With r²SCAN, we obtain for the nickel interstitial in CaF₂ in Fm3̄m (remark: a lower state may be missing; the guest may have taken a host atom's site) a unpaired electrons (charge -1) of 1 and a local moment on the Ni atom (charge -1, in its PAW sphere) of 0.65 μB. With r²SCAN, we obtain for Na on Cd's site in zinc-blende CdS in F-43m a unpaired electrons (charge +1) of 0.0, a unpaired electrons (charge 0) of 1 and a unpaired electrons (charge -1) of 0.0. With r²SCAN, we obtain for arsenic replacing magnesium in rutile MgF₂ a unpaired electrons (charge +1) of 0.0, a unpaired electrons (charge 0) of 1, a unpaired electrons (charge -1) of 0.0, a unpaired electrons (charge -2) of 1, a unpaired electrons (charge -3) of 0.0 and a local moment on the As atom (charge 0, in its PAW sphere) of 0.48 μB. With r²SCAN, we obtain for lanthanum replacing hafnium in monoclinic HfO₂ in P2₁/c a unpaired electrons (charge +1) of 0.0, a unpaired electrons (charge 0) of 1 and a unpaired electrons (charge -1) of 0.0.